First-principles data

Q: What does GGA-PBE give for TaNbC2 (space group R-3m) (-3% biaxial strain in the (0001) plane)?
A: The cell volume per atom is 10.8 Å³ per atom.

Measurements on unstrained TiSi (Pnma) find a band gap of 0 eV (metallic, no gap).
Q: What does GGA-PBEsol give for TiSi (space group Cmmm) (+0.75% biaxial strain in the (001) plane)?
A: The calculated Eg is 0.00 eV.

Q: What does GGA-PBEsol give for Hf2TiSiO8 (space group I-4m2)?
A: The average electron effective mass is 1.70 m₀.

Task: estimate the GGA-PBE result for Sc2InN3 (space group C2/m) (C2/m order with 50% unlike pairs).
Answer: cell volume per atom 12.0 Å³ per atom

Task: estimate the GGA-PBEsol result for D022 TiAl3.
Answer: DOS within ~0.2 eV of EF 0.437 states/eV per atom

Task: estimate the GGA-PBE result for Ni8As6BiSb (space group Fmm2).
Answer: cell volume per atom 15.6 Å³ per atom

Task: estimate the PBE0@PBE result for BeY3PS4 (space group P-43m) (-1.5% biaxial strain in the (001) plane).
Answer: calculated Eg 3.15 eV

Task: estimate the r²SCAN result for FePtPdNi (space group Pmmm) (remark: doubtful: it includes the strain energy of another functional's geometry).
Answer: heat of formation -0.21 eV/atom

Q: What does r²SCAN give for Ca3SnSe4 (space group Pmmm)?
A: The density ρ is 4.317 g cm⁻³, the mean nearest-neighbor separation is 2.974 Å, the unit cell dimension a is 4.216 Å, the unit cell dimension b is 5.977 Å, the c-axis lattice parameter is 8.467 Å and the avg. NN distance at the Sn site (6 neighbors) is 3.009 Å.

In the lab, CaF2 (Fm-3m) shows a band gap of 12.1 eV (bulk).
Q: What does GGA-PBEsol give for CaF2 (space group Pmc21)?
A: The calculated Eg is 6.31 eV.

Task: estimate the GGA-PBEsol result for HfTaNbN3 (space group Imm2) (at 16 GPa).
Answer: DOS within ~0.2 eV of EF 0.325 states/eV per atom

Q: What does GGA-PBEsol give for InGaN2 (space group Cm) (+3% uniaxial strain along [001], other dimensions held)?
A: The average electron effective mass is 0.05 m₀.